formula	symmetry	method	result
Ti6Al2As (titanium aluminum arsenide)	P-62m	DFT-HSE06	density of electronic states g(E) within roughly 0.2 eV on either side of the Fermi level 0.501 states/eV per atom
BeZnSi2As4	I-4	DFT-HSE06	mean atomic volume 20.2 Å³ per atom
Ni2AuCu3 intermetallic	P4/mmm	rSCAN	density of electronic states g(E) within roughly 0.2 eV on either side of the Fermi level 0.611 states/eV per atom
Sc3Si5 (scandium silicide)	P-62m	DFT-r2SCAN	density of electronic states g(E) within roughly 0.2 eV on either side of the Fermi level 0.361 states/eV per atom